DFT results

bare TiN(100), SiH2I2 adsorbed on a full inhibitor layer of butanethiol (bound by BuSH → C4H9S* + ½ H2; 5.6 per nm²), less one molecule per cell,, 1.78 nm² cell, gas at 10 Pa / transition-state theory on r²SCAN+rVV10 (remark: not checked against measurements; the reference layer relaxed to a lower form; with estimated vibrations) / lg θ_eq for molecular adsorption at 400 °C, with no reactions considered -10.8
amorphous Al2O3 film surface with an areal OH density of 7.2/nm², bis(tert-butylimido)bis(dimethylamido)molybdenum adsorbed on a full inhibitor layer of bis(dimethylamino)dimethylsilane (bound by SiMe2(NMe2)2 + H* → SiC4H12N* + C2H7N; 1.8 per nm²), 1.11 nm² cell, gas at 10 Pa / transition-state theory on rev-vdW-DF2//r²SCAN+rVV10 (remark: not checked against measurements; crowded by its periodic images; one patch of a glass that a learned potential made; the slab has a lower form; with estimated vibrations) / lg θ_eq for molecular adsorption at 250 °C, with no reactions considered -11.2
bare (0001) face of ruthenium, HfCl4 adsorbed on a full inhibitor layer of butanoic acid (bound by nPrCOOH → C4H7O2* + ½ H2; 6.3 per nm²), less one molecule per cell,, 1.57 nm² cell, gas at 10 Pa / transition-state theory on optB88-vdW//r²SCAN+rVV10 (remark: not checked against measurements; with estimated vibrations) / lg θ_eq for molecular adsorption at 250 °C, with no reactions considered -9.0
a-Si3N4 with 4.3 NH2/nm² and 4.3 NH/nm², MoO2Cl2 adsorbed on a full inhibitor layer of butanoic acid (bound by nPrCOOH + NH2* → C4H7O2* + NH3; 4.3 per nm²), less one molecule per cell,, 1.16 nm² cell, gas at 10 Pa / transition-state theory on ωB97M-V//r²SCAN+rVV10 (remark: not checked against measurements; one patch of a glass that a learned potential made; the slab has a lower form; with estimated vibrations) / lg θ_eq for molecular adsorption at 400 °C, with no reactions considered -7.0
bare (111) face of copper, (ethylcyclopentadienyl)(pyrrolyl)ruthenium adsorbed, 0.88 nm² cell, gas at 10 Pa / transition-state theory on optB88-vdW//r²SCAN+rVV10 (remark: not checked against measurements; a lower, reacted state exists; crowded by its periodic images) / lg θ_eq for molecular adsorption at 250 °C, with no reactions considered -0.5
amorphous HfO2 with 6.7 OH per nm², (cyclopentadienyl)tris(dimethylamido)hafnium adsorbed on a full inhibitor layer of methanesulfonic acid (bound by MeSO3H + OH* → CH3SO3* + H2O; 4.2 per nm²), 1.19 nm² cell, gas at 10 Pa / transition-state theory on optB88-vdW//r²SCAN+rVV10 (remark: not checked against measurements; one patch of a glass that a learned potential made; with estimated vibrations) / lg θ_eq for molecular adsorption at 250 °C, with no reactions considered -6.6
amorphous SiO2 with 4.1 OH per nm², dichlorobis(cyclopentadienyl)hafnium adsorbed on a full inhibitor layer of acetic acid (bound by AcOH + OH* → C2H3O2* + H2O; 3.4 per nm²), 1.45 nm² cell, gas at 10 Pa / transition-state theory on ωB97M-V//r²SCAN+rVV10 (remark: not checked against measurements; one patch of a glass that a learned potential made; the slab has a lower form; with estimated vibrations) / lg θ_eq for molecular adsorption at 250 °C, with no reactions considered -4.5
bare (110) face of tungsten, MoCl5 adsorbed on a full inhibitor layer of methanethiol (bound by MeSH → CH3S* + ½ H2; 8.1 per nm²), 1.48 nm² cell, gas at 10 Pa / transition-state theory on optB88-vdW//r²SCAN+rVV10 (remark: not checked against measurements; each molecule is taken to wait as the bound ion; the adsorbed precursor is ionized, so this holds only at about one per cell; with estimated vibrations) / lg θ_eq for molecular adsorption at 400 °C, with no reactions considered 0.0